compound & symmetry & case & experiment & functional & result \\
\hline
ZnTcO3 & Pca21 & - & - & r²SCAN & magnetic moment per atom 0.00 μB/atom \\
monoclinic Cu$_{2}$CdGeSe$_{2}$S$_{2}$ & #5 & - & - & r²SCAN & V/N 21.4 Å3/atom \\
rhombohedral CsRbSn$_{2}$O$_{3}$ & #166 & wavelength: 580, thickness: 600, diameter: 10, bias: 0.5, gap: HSE06, bands: semilocal & - & a photodiode's simulation (drift-diffusion, with HSE06's gap and AMSET on r2SCAN's bands) & photodiode 3 dB bandwidth 15.64 GHz; quantum efficiency under 580 nm illumination 95 %; bandwidth-efficiency product 14.81 GHz; photodiode saturation current density 2244.2 A/cm² \\
orthorhombic GeTeSe & #24 & - & GeTeSe (α): density = 5.6 g/cm³ & r2SCAN+rVV10 & mass density 5.03 g cm⁻³; energy above the convex hull of competing phases 21 meV/atom; cohesion energy 3.24 eV per atom \\
rhombohedral LiZnGaSi$_{3}$AsSe & #166 & - & - & HSE06 & computed energy gap 0.78 eV \\
orthorhombic PdSn & #62 & - & - & r²SCAN & formation energy per atom -0.51 eV per atom \\
oP10-iron tetraboride & - & - & - & r²SCAN & formation energy per atom -0.09 eV per atom \\
rhombohedral indium monosulfide & #160 & - & - & r2SCAN+rVV10 with independent particles and HSE06's gap, where absorption reaches 1 per μm & threshold energy hν for an absorption coefficient of 1 per micron 1.74 eV \\
monoclinic Sc$_{4}$Co$_{2}$Cd$_{2}$In$_{3}$ & #10 & - & - & r²SCAN & rigidity modulus 37 GPa; Young modulus 94 GPa \\
hexagonal RhIrB$_{2}$ & #187 & - & - & r²SCAN & magnetic moment per atom 0.00 μB/atom \\
CaAl2C2 & I4/mmm & - & - & r²SCAN & computed energy gap 0.87 eV \\
rock salt strontium oxide & - & - & bulk modulus = 86.7 GPa (rocksalt) & r²SCAN & bulk elastic modulus 94 GPa \\
cubic RuRhAl$_{2}$ & #225 & spin-orbit: if heavy & - & r²SCAN & line resistivity at 8 nm linewidth and 300 K (square cross-section, r2SCAN with any spin-orbit coupling correction) 13.0 μΩ-cm; κ$_{e}$ at 300 K 269 W/mK \\
cubic bismuth pyrotitanate & #227 & - & - & an optimally tuned hybrid (PBE-based) & tuned fraction of short-range exact exchange 18.7 %; second central moment of the Wannier function used in the tuning procedure 1.71 Å² \\
rhombohedral AlGeSe & #166 & - & - & HSE06 with spin-orbit coupling where it matters, at 300 K & HSE06 electron DOS mass 1.75 m0 \\
trigonal PtRe$_{2}$O$_{6}$ & #162 & - & - & r²SCAN & mass density 11.63 g cm⁻³; energy above the convex hull of competing phases 263 meV/atom; cohesion energy 5.51 eV per atom \\
trigonal Sn$_{3}$TeS$_{5}$ & #157 & - & - & HSE06 & computed minimum direct band gap 1.84 eV \\
hexagonal GeSb$_{2}$Te & #186 & - & - & r2SCAN+rVV10 & magnetic moment per atom 0.00 μB/atom \\
tetragonal Y$_{4}$InAlSi$_{4}$ (110) surface & #83 & - & - & r²SCAN & surface energy 1.11 J m-2 \\
CsCuO2 & Cmcm & temperature: 300 & - & Boltzmann equation in r2SCAN+U & mean phonon thermal conductivity κ$_{ph}$ at 300 K calculated using r2SCAN with a Hubbard U correction 4.78 W/mK; lowest directional κ$_{L}$ at 300 K (r2SCAN+U, phonon BTE) 1.06 W/mK; ratio of maximum to minimum directional lattice thermal conductivity at 300 K from the Boltzmann transport equation with r2SCAN+U 11.38; mean fractional linewidth ⟨Γ/ω⟩ at T = 300 K from the r2SCAN+U phonon Boltzmann equation 4.00 %; relative contribution of phonon coherences to the lattice thermal conductivity at 300 K (BTE, r2SCAN+U) 6.00 % \\
orthorhombic CrIr$_{2}$V$_{3}$O$_{12}$ & #44 & - & - & r2SCAN+U & bulk elastic modulus 110 GPa \\
tetragonal MgAl$_{2}$GeSe$_{2}$ & #119 & - & - & r2SCAN+rVV10 & formation energy per atom -0.74 eV per atom \\
rhombohedral BaThAsP & #160 & temperature: 300 & - & Boltzmann equation in PET-MAD, on a structure that the potential relaxed and DFT didn't & isotropic average of the lattice thermal conductivity κ$_{l}$ at 300 K from MLP-based BTE calculations 6.05 W/mK; largest principal value of the lattice thermal conductivity tensor at 300 K (machine learning interatomic potential, phonon BTE) 6.65 W/mK; smallest eigenvalue of κ$_{lat}$ (ML potential, phonon BTE, T = 300 K) 4.83 W/mK; κ$_{L}$ anisotropy (max/min) at 300 K from the phonon BTE with an ML potential 1.38; Tr(κ$_{L}$)/3 of the isotope-pure crystal at 300 K from the phonon Boltzmann equation with an ML interatomic potential 6.08 W/mK; MLIP-predicted mean relative line width of the phonon modes at 300 K from the Peierls-Boltzmann equation 0.92 % \\
cubic MnBe$_{2}$ & #227 & - & - & r²SCAN & computed energy gap 0.00 eV \\